First-principles data

Task: estimate the HSE06 on r2SCAN geometries result for an O atom (bonded to 1 Ga and 3 Zn; 2.89 Å from the defect) at an O vacancy holding two H (charge +2; as one H on metal and a hydroxyl; the missing O was bonded to 1 Ga and 3 Zn; nearest metals Ga at 1.7 Å, Zn at 2.1 Å, Zn at 2.3 Å, Zn at 2.9 Å and Ga at 3.4 Å) in a-GaZnO (Ga:Zn = 1:2) (remark: such values missed their lab check; a learned potential made the glass).
Answer: C_Q (e²qQ/h) of ¹⁷O -2.88 MHz

Q: What does PBEsol on r2SCAN geometries give for an extra Rh atom in amorphous Y2Si2O7 (charge 0, mean over cells) (remark: not checked against measurements; a learned potential made the glass; a lower path may be missing)?
A: The migration barrier over 10 Å from the lowest-energy site is 1.41 eV.